Computed values

the Mo_Cu substitutional defect at the Σ5(210)[001] STGB in fcc Cu (0 K tensile test normal to the grain boundary with no lateral cell relaxation, one Mo atom for every 0.14 nm² of boundary, 30-site bicrystal model measuring 3.6 Å in its narrowest direction with a boundary every 12 Å) was studied in RPBE (remark: not checked against measurements; usually a few % past an instability), where its theoretical tensile strength from the maximum of the normal stress–strain curve equals 16.7 GPa. An ordered alloy formed by replacing 1 out of every 16 Ru atoms with Sb in Ru (elemental ruthenium) (space group P63/mmc) (neutral Ru15Sb supercell, space group P-6m2, uniaxial tension along [0001], all other stress components relaxed) was studied in DFT-r2SCAN (remark: not checked against measurements; run without spin, though a magnetic state lies lower at the highest stress; earlier instabilities weren't tested; the pure host has one before its peak), where its theoretical tensile strength, taken at the first true-stress peak equals 33.4 GPa, its critical engineering strain ε_c at peak tensile stress equals 10.9 % and its relative change in ideal tensile strength (ITS) compared with the undoped material equals -26.6 %. NbN (niobium(III) nitride) (space group Fm-3m) (uniaxial tension along [100] superimposed on a constant hydrostatic pressure of 4 GPa, other stress components relaxed, stress and strain relative to the hydrostatic state) was studied in RPBE (remark: not checked against measurements; in r2SCAN the structure is unstable, or nearly so, even before it's strained; earlier instabilities weren't tested), where its theoretical tensile strength, taken at the first true-stress peak equals 28.2 GPa and its critical engineering strain ε_c at peak tensile stress equals 12.5 %. TiSi2 (titanium disilicide) (space group Cmcm) (C49 (a < c < b), tension along [001] with the remaining stresses relaxed) was studied in DFT-PBEsol (remark: the same calculation in r2SCAN missed its lab check; in r2SCAN an instability sets in before the peak), where its theoretical tensile strength, taken at the first true-stress peak equals 26.1 GPa. Within DFT-r2SCAN, an ordered alloy formed by replacing 1 out of every 16 W atoms with Mg in W (wolfram) (space group Im-3m) (neutral W15Mg supercell, space group Pm-3m, uniaxial tension along [100], transverse stresses relaxed) (remark: not checked against measurements; earlier instabilities weren't tested) is found to have a theoretical tensile strength, taken at the first true-stress peak of 27.9 GPa, a critical engineering strain ε_c at peak tensile stress of 15 % and a relative change in ideal tensile strength (ITS) compared with the undoped material of -13.7 %. Within RPBE, SrF2 (strontium difluoride) (space group Fm-3m) (cubic fluorite phase, [111] tensile loading, zero lateral and shear stresses) (remark: the same calculation in r2SCAN missed its lab check) is found to have a theoretical tensile strength, taken at the first true-stress peak of 3.72 GPa. Within rev-vdW-DF2, HfS2 (hafnium(IV) sulfide) (space group P-3m1) (1T, uniaxial stress, tensile along [10-10], other stress components fully relaxed) (remark: the same calculation in r2SCAN+rVV10 missed its lab check; in r2SCAN+rVV10 an instability sets in before the peak) is found to have a theoretical tensile strength, taken at the first true-stress peak of 17.1 GPa. Within DFT-r2SCAN, ZrO2 (zirconium(IV) oxide) (space group Pca21) (polar orthorhombic, axes b < c < a, uniaxial tension along [001], other stresses relaxed) (remark: this method missed its lab check; the functionals may not fail in the same way) is found to have a theoretical tensile strength, taken at the first true-stress peak of 21.4 GPa and an ideal strength to Young's modulus ratio of 0.065. BAs (boron monoarsenide) (space group F-43m) (tensile axis [111], superimposed isotropic tension held at 2 GPa, remaining stresses relaxed, with the hydrostatically expanded crystal as the stress and strain reference) was studied in DFT-r2SCAN (remark: not checked against measurements), where its theoretical tensile strength, taken at the first true-stress peak equals 26.0 GPa and its critical engineering strain ε_c at peak tensile stress equals 14.1 %. An ordered alloy formed by replacing 1 out of every 8 N atoms with O in AlN (aluminium nitride) (space group P63mc) (wurtzite, charge-neutral Al8N7O supercell, space group P1, uniaxial tension along [0001], other stresses relaxed) was studied in DFT-PBEsol (remark: not checked against measurements; may be of another magnetic state; the cell distorts with no load, and only one orientation of that was followed; a metastable form, as the cell has a lower one with no load; earlier instabilities weren't tested; the crystal gives way abruptly), where its theoretical tensile strength, taken at the first true-stress peak equals 27.9 GPa and its critical engineering strain ε_c at peak tensile stress equals 10 %. Within RPBE, TaN (tantalum(III) nitride) (space group P-62m) (ε phase, uniaxial tension along [10-10], other stresses relaxed) (remark: the same calculation in r2SCAN missed its lab check) is found to have a theoretical tensile strength, taken at the first true-stress peak of 45.7 GPa. Within DFT-PBEsol, HfB2 (hafnium diboride) (space group P6/mmm) (AlB2-type phase, stretched in the [2-1-10] direction under uniaxial stress conditions) (remark: the same calculation in r2SCAN missed its lab check; in r2SCAN an instability sets in before the peak) is found to have a theoretical tensile strength, taken at the first true-stress peak of 65.1 GPa. Within DFT-r2SCAN, an ordered alloy formed by replacing 1 out of every 8 Ti atoms with Nb in TiN (titanium(III) nitride) (space group Fm-3m) (neutral Ti7NbN8 cell of symmetry Fm-3m, in tension along [100], other stresses relaxed) (remark: not checked against measurements; earlier instabilities weren't tested; the pure host has one before its peak) is found to have a theoretical tensile strength, taken at the first true-stress peak of 33.9 GPa and a critical engineering strain ε_c at peak tensile stress of 13.6 %. Within DFT-PBEsol, ZrN (zirconium(III) nitride) (space group Fm-3m) ([111] tensile deformation with full transverse and shear relaxation) (remark: the same calculation in r2SCAN missed its lab check; in r2SCAN an instability sets in before the peak) is found to have a theoretical tensile strength, taken at the first true-stress peak of 93.3 GPa.